At the r2SCAN+D3(BJ) level, Sc substituting for Ga in spinel ZnGa2O4 in Fd-3m (1 in 8) shows a substitution energy of -3.79 eV.

According to r2SCAN+SOC, a Se dopant on a P site (Se_P) in Y8As4P3S in R-3m (on 1 of 6 sublattice sites) (remark: doubtful: it includes the strain energy of another functional's geometry) has a substitution energy of -0.66 eV.

At the BLYP level, a Se dopant on a Te site (Se_Te) in Ag2CdSnTe4 in I-42m (on 1 of 16 sublattice sites) (remark: doubtful: it includes the strain energy of another functional's geometry) shows a substitution energy of -0.23 eV.

According to r2SCAN+rVV10, a Zn dopant on a Ni site (Zn_Ni) in Ni3CuS8 in R-3 (on 1 of 6 sublattice sites) (remark: doubtful: it includes the strain energy of another functional's geometry) has a substitution energy of -1.69 eV.